Computed values

1. Re_W–V_Se complex in free-standing monolayer 2H-WSe₂: rev-vdW-DF2 (remark: not checked against measurements) association energy (neutral defects, energy released on pairing) 0.69 eV
2. amorphous In-Ga-Zn oxide (In:Ga:Zn = 3:1:1), In atom (neighbours O at 2.06, 2.07, 2.13, 2.14 and 2.24 Å; nearest metal In at 3.18 Å; 4.23 Å from the defect) at an O vacancy (charge +1; the missing O was bonded to 2 In and 1 Zn; nearest metals In at 1.5 Å, In at 2.5 Å, Zn at 2.7 Å, Ga at 3.2 Å and In at 3.5 Å): LAK on r2SCAN geometries (remark: a learned potential made the glass; this form is never the stable one in HSE06) s-orbital spin population in the atom's PAW sphere 0.001 electrons, p spin population ρ_p inside the atom's PAW sphere -0.001 electrons, l = 2 spin population in the atom's PAW augmentation sphere 0.000 electrons